Calculated properties

Within DFT (LDA), RuRh4 (001) (space group I4/m, #87) (film thickness 5.7 Å) is found to have a near-Fermi-level density of states (DOS, window half-width ≈ 0.2 eV) of 1.481 states/eV per atom.
SrPtIn (001) (space group P2_13, #198) (film thickness 7.0 Å) was studied in HISS, where its near-Fermi-level density of states (DOS, window half-width ≈ 0.2 eV) equals 0.371 states/eV per atom.
The (110) surface of Y4ScAg5 (space group P4/mmm) (9.9 Å film) was studied in HSEsol, where its near-Fermi-level density of states (DOS, window half-width ≈ 0.2 eV) equals 0.778 states/eV per atom.
Nb4VIr5 (space group P4/mmm) was studied in DFT (r2SCAN), where its near-Fermi-level density of states (DOS, window half-width ≈ 0.2 eV) equals 0.859 states/eV per atom.
Within DFT-PBEsol, MgNbCo2 (110) (space group Fm-3m, #225) (film thickness 10.6 Å) is found to have a near-Fermi-level density of states (DOS, window half-width ≈ 0.2 eV) of 0.760 states/eV per atom and a maximum local spin moment of 0.000 μ_B.
Within DFT-PBEsol, a (110)-oriented film of ScIrGa2 (about 8 Å thick, orientation given in the ordered crystal's axes, with hafnium in place of the outermost scandium) is found to have a near-Fermi-level density of states (DOS, window half-width ≈ 0.2 eV) of 0.497 states/eV per atom.
Within HISS+SOC, Nb4W3 (space group R-3m) is found to have a near-Fermi-level density of states (DOS, window half-width ≈ 0.2 eV) of 0.760 states/eV per atom.
BaPd2SnSb (010) (space group P2_1/m, #11) (film thickness 7.0 Å) was studied in WC, where its near-Fermi-level density of states (DOS, window half-width ≈ 0.2 eV) equals 0.635 states/eV per atom.